DFT results

Within ωB97M-V//r²SCAN+rVV10, the reaction N-H* + Ru(EtCp)(NC4H4) → N-Ru(EtCp)* + pyrrole (Ru(EtCp)(NC4H4) = (ethylcyclopentadienyl)(pyrrolyl)ruthenium) on β-Si$_3$N$_4$(0001) slab carrying 6.0 OH and 6.0 NH surface groups per nm² (1.50 nm² cell) (remark: r2SCAN+rVV10 missed its lab check on barriers; a higher saddle may lie on the way; other bonds change too; the saddle may be that of another motion; the slab has a lower form) is found to have an activation barrier from the adsorbed state of 1.56 eV and a transition-state energy relative to the separated reactants of 0.49 eV.

An O atom (bonded to 3 Ga; 3.26 Å from the defect) at interstitial H (charge -1; as a hydroxyl; nearest metals Ga at 2.5 Å, Ga at 2.5 Å, Ga at 2.7 Å, Ga at 3.0 Å and Ga at 3.1 Å) in non-crystalline In-Ga oxide of metal composition In:Ga = 1:5 was studied in HSE06 on r²SCAN geometries (remark: such values missed their lab check; a learned potential made the glass; metals trap two of the electrons, and in HSE06 such forms are almost never as stable as charge +1; includes a lasting rearrangement of the glass), where its oxygen-17 quadrupolar coupling C_Q equals 6.45 MHz.

SiN* → N* + Si* on Al-terminated Al$_3$Ta(110) was studied in harmonic transition-state theory on r²SCAN+rVV10//rev-vdW-DF2 (remark: the same calculation in rev-vdW-DF2 missed its lab check on barriers), where its log10 of the forward rate constant in s⁻¹ at 200 °C equals 3.2, its log10 of the forward rate constant in s⁻¹ at 300 °C equals 4.9 and its log10 of the forward rate constant in s⁻¹ at 400 °C equals 6.1.

Within transition-state theory on rev-vdW-DF2//r²SCAN+rVV10, the reaction Ru(tmm)(CO)3 → C7H5O3Ru* + H* (by C-H scission; Ru(tmm)(CO)3 = tricarbonyl(trimethylenemethane)ruthenium) on bare Ru(0001) (1.01 nm² cell, gas at 10 Pa) (remark: this method missed its lab check on sticking probabilities; with estimated vibrations) is found to have a lg(k$_{rev}$/s⁻¹), T = 250 °C of 7.3 and a log10 of the fraction of impinging molecules that react at 250 °C of 0.0.